First-principles data

Ta3Mn (P4/mmm)
functional: r2SCAN
near-Fermi-level density of states (DOS, window half-width ≈ 0.2 eV): 0.595 states/eV per atom
average band velocity magnitude at EF: 5.935 10⁵ m/s

gallium tin antimonide GaSn2Sb (I-42d), (110) facet, 4.5 Å thin film
functional: PBEsol
surface energy σ: 0.5 J/m^2